Calculated properties

A Na atom occupying a Si lattice site (Na<sub>Si</sub>) in hexagonal SiO<sub>2</sub> in P6<sub>3</sub>22 (1 in 12) was studied in DFT (r2SCAN) (remark: doubtful: the cell's symmetry or starting geometry may have kept it from a lower structure), where its mean distance from the doped site to its 4 nearest neighbours equals 2.264 Å. Within DFT (r2SCAN), Sb substituting for Pt in K2BaPtO4 in I-4m2 (1 in 4) is found to have a mean distance from the doped site to its 4 nearest neighbours of 1.887 Å and a change in volume per atom of 6.894 %. Ge substituting for Al (next to 4 P) in Al6P5As in C222 (4.17% Ge) was studied in DFT (r2SCAN) (remark: doubtful: the k-mesh, or the interpolation on it, may be too coarse), where its mean distance from the doped site to its 4 nearest neighbours equals 2.373 Å and its change in volume per atom equals -0.344 %. A Se atom occupying a Cu lattice site (Se<sub>Cu</sub>) in stannite-type Cu<sub>2</sub>ZnSiTe<sub>4</sub> (1 in 10) was studied in DFT (r2SCAN) (remark: doubtful: a label or description may not fit the structure that was computed), where its mean distance from the doped site to its 4 nearest neighbours equals 2.847 Å.